Calculated properties

At the v2-sregTM level, YSc2CuAl3Ge2 in Amm2 shows a calculated band gap of 0.0 eV.
At the DFT-PBEsol level, trigonal In3Co2 in No. 164 shows a calculated band gap of 0.0 eV.